We ran HSE06 on Ta7Ir (space group I4/mmm, No. 139) and found that its density of states within about 0.2 eV of the Fermi level is 0.579 states/eV per atom, its shear modulus (Hill average) is 89.03 GPa, its Young's modulus (Hill average) is 236.4 GPa, its elastic constant C11 is 340.9 GPa, its elastic constant C12 is 176.7 GPa and its elastic constant C13 is 175.6 GPa.
When CaPd2Ga3 (space group P6/mmm, No. 191) is calculated with r²SCAN, the volume is 17.7 Å³/atom.
When WRh2Ni (space group I4/mmm, No. 139) is calculated with PBEsol, the bulk modulus is 302 GPa.
When YCo2BGe (space group I4mm, No. 107) is calculated with PBEsol, the bulk modulus is 145 GPa.
We ran r²SCAN on ordered Ta0.25Nb0.75B (space group Cm, No. 8) (remark: without LO-TO splitting) and found that its top optical phonon is 632 cm-1.
When FrYTe2 (space group P63/mmc, No. 194) is calculated with r2SCAN+SOC, the energy of formation is -1.63 eV/atom.
When ErZrTi2P2 (space group I4mm, No. 107) is calculated with PBEsol, the density of states within about 0.2 eV of the Fermi level is 1.796 states/eV per atom, the spin polarisation near the Fermi level is -55.52 % and the largest spin moment on one atom is 2.615 μB.
When Ir2PdGe3 (space group P4/mmm, No. 123) is calculated with r²SCAN, the density of states within about 0.2 eV of the Fermi level is 0.684 states/eV per atom, the Drude plasma energy (mean over directions) is 4.975 eV, the Drude plasma energy (in the basal plane) is 4.826 eV, the Drude plasma energy (along c) is 5.261 eV, the resistivity times mean free path, ρλ (mean over directions) is 10.77 10⁻¹⁶ Ω m² and the resistivity times mean free path, ρλ (in the basal plane) is 11.68 10⁻¹⁶ Ω m².
When Al3P2As (space group Imm2) (+0.8% biaxial strain in the (001) plane) is calculated with PBEsol, the energy relative to the unstrained cell is 0.969 meV/atom and the mean in-plane stress, positive in tension is 0.930 GPa.
We ran SevenNet-l3i5 (machine-learned potential) on CaPd3B (space group P4mm, No. 99) and found that its elastic constant C11 is 183.9 GPa, its elastic constant C12 is 81.32 GPa, its elastic constant C13 is 121.2 GPa, its elastic constant C33 is 165.8 GPa and its elastic constant C44 is -7.77 GPa.
We ran r²SCAN on Mg2Au2Ga (space group C2/m) and found that its density of states within about 0.4 eV of the Fermi level is 0.263 states/eV per atom and its highest zone-centre vibration of the computed cell is 275.1 cm⁻¹.
When K2CaHfS4 (space group P2/m, No. 10) is calculated with PBEsol, the transverse speed of sound in a polycrystal is 2.845 km/s and the elastic Debye temperature is 326.1 K.
When KLaS2 (space group R-3m) (-3% uniaxial strain along [1-100]) is calculated with SOGGA (remark: without LO-TO splitting), the top optical phonon is 244 cm-1.
We ran HSE06 on ordered Cs0.25Rb0.25Li0.5Br0.5Cl0.5 (space group Amm2, No. 38) and found that its density is 3.061 g/cm³, its mean distance to the nearest neighbour is 2.711 Å, its lattice constant a is 7.807 Å, its lattice constant b is 4.216 Å, its lattice constant c is 15.26 Å and its mean distance from Br to its 2 nearest neighbours is 2.531 Å.
When ScHf5 (space group P-62m, No. 189) is calculated with HSE03, the volume is 22.9 Å³/atom.
We ran r2SCAN+D3(BJ) on Zr3S3Se2Te (space group P3m1) and found that its lattice constant a is 3.752 Å, its lattice constant c is 18.39 Å, its density is 4.853 g/cm³, its mean distance to the nearest neighbour is 2.641 Å, its shortest distance from Se to its first shell of neighbours is 2.653 Å and its longest distance from Se to its first shell of neighbours is 2.700 Å.
When PbTaO3 (space group Pm-3m, No. 221) is calculated with TPSS, the volume is 13.4 Å³/atom.
We ran vdW-DF-C09 on ScPd2Zn3 (space group P6/mmm) and found that its calculated band gap is 0.00 eV.
We ran HSE06 on KMg4As3 (space group R-3m, No. 166) and found that its density is 2.969 g/cm³, its mean distance to the nearest neighbour is 2.706 Å, its lattice constant a is 4.409 Å, its lattice constant c is 35.99 Å and its mean distance from the As site to its first shell of neighbours is 2.727 Å.
We ran PBEsol on Mg3In2O6 (space group R3m, No. 160) and found that its mean electron mass is 0.29 m_e.
When CsHI2 (space group I4/mcm, No. 140) is calculated with EV93, the mean electron mass is 0.74 m_e.
When ordered AuIn0.5Ga0.5Se2 (space group I-4, No. 82) is calculated with PET-OMat-S+D3(BJ) (machine-learned potential), the volume is 26.0 Å³/atom.
We ran PET-OMAD-S (machine-learned potential) on GaAlP2 (space group R3m) (-0.75% biaxial strain in the (0001) plane) (remark: without LO-TO splitting) and found that its top optical phonon is 438 cm-1.
When ordered Ga2Se0.5Te2.5 (space group R-3m, No. 166) (cell parameters taken from Sb4SeTe5) is calculated with HSE06, the calculated band gap is 0.00 eV.
When Sc4Se3O4 (space group Amm2) is calculated with r2SCAN+D3(BJ)-ATM, the hole mass (harmonic mean over directions) is 0.093 m_e.
We ran PBEsol+SOC on ScHgZnAl (space group F-43m) and found that its shear modulus (Hill average) is 10.83 GPa, its Young's modulus (Hill average) is 31.22 GPa, its elastic constant C11 is 92.67 GPa, its elastic constant C12 is 87.40 GPa, its elastic constant C44 is 24.86 GPa and its Poisson's ratio (Hill average) is 0.442.
When Rh2PtAl (space group P4/mmm, No. 123) is calculated with PBEsol, the energy of formation is -0.55 eV/atom.
We ran PBEsol on SrGa2O4 (space group P21/m) (on the lattice of SrIn2O4) and found that its mean distance to the nearest neighbour is 2.104 Å and its mean distance from the Ga site to its 6 nearest neighbours is 2.108 Å.
When ordered AgIn0.5Ga0.5Te2 (space group I-4, No. 82) (at 8 gigapascals) is calculated with MS0, the volume is 27.8 Å³/atom.
When Rh7Sn (space group Fm-3m) is calculated with HSE06, the bulk modulus is 261 GPa.
When Zr3Rh (space group Pm-3n, No. 223) is calculated with HSE06, the energy of formation is -0.35 eV/atom.
We ran r²SCAN on Cd2Al2O5 (space group R3m, No. 160) and found that its energy of formation is -2.15 eV/atom.